* the gas-phase dissociative electron attachment e⁻ + SiF2BrI → SiFBrI⁻ + F: CCSD(T)//ωB97X-D3(BJ) (remark: not checked against measurements) thermochemical onset at 0 K 3.54 eV
* CoO + I⁺ + 2e⁻ channel in the electron ionization of gas-phase CoOI: r2SCAN-D4//ωB97X-D3(BJ) (remark: not checked against measurements; includes a large, rough spin-orbit shift) thermochemical onset at 0 K 13.41 eV
* the gas-phase dissociative ionization e⁻ + BMeCl → BMe⁺ + Cl + 2 e⁻: r2SCAN-D4//ωB97X-D3(BJ) (remark: not checked against measurements) thermochemical onset at 0 K 12.87 eV
* gas-phase dissociative ionization e⁻ + SiMeBr → SiBr⁺ + CH3 + 2 e⁻: B2GP-PLYP-D3(BJ)//ωB97X-D3(BJ) (remark: not checked against measurements) thermochemical onset at 0 K 10.23 eV
* dissociative ionization of gas-phase NbOCl₂ by electron impact to give NbOCl⁺ + Cl + 2e⁻: PBE0-D3(BJ)//ωB97X-D3(BJ) (remark: not checked against measurements) thermochemical onset at 0 K 12.71 eV
* dissociative electron attachment to gas-phase SnBr₂I yielding I⁻ and SnBr₂: B2GP-PLYP-D3(BJ)//ωB97X-D3(BJ) (remark: not checked against measurements) thermochemical onset at 0 K -2.05 eV
* polar dissociation of an isolated CuCl(OH₂) molecule to Cu(OH₂)⁺ and Cl⁻ by electron impact: B2GP-PLYP-D3(BJ)//ωB97X-D3(BJ) (remark: not checked against measurements) thermochemical onset at 0 K 7.41 eV
* SnHI₂ + H⁺ + 2e⁻ channel in the electron ionization of gas-phase SnH₂I₂: ωB97M-V//ωB97X-D3(BJ) (remark: not checked against measurements) thermochemical onset at 0 K 16.36 eV
* the gas-phase dissociative ionization e⁻ + SnHI2 → SnHI⁺ + I + 2 e⁻: r2SCAN-D4//ωB97X-D3(BJ) (remark: not checked against measurements) thermochemical onset at 0 K 10.10 eV
* gas-phase dissociative electron attachment e⁻ + CuCl(NCMe) → Cu(NCMe) + Cl⁻, NCMe: acetonitrile: r2SCAN-D4//ωB97X-D3(BJ) (remark: not checked against measurements) thermochemical onset at 0 K 1.61 eV
* reaction Zn(SiH₃)₂(g) + e⁻ → Zn(SiH₃)(g) + SiH₃⁺(g) + 2e⁻: ωB97M-V//ωB97X-D3(BJ) (remark: not checked against measurements) thermochemical onset at 0 K 10.86 eV
* gas-phase ion-pair formation e⁻ + MoO(acac) → MoO⁺ + acac⁻ + e⁻, acac: acetylacetonato: B2GP-PLYP-D3(BJ)//ωB97X-D3(BJ) (remark: not checked against measurements; a ground state's spin is unsure) thermochemical onset at 0 K 9.92 eV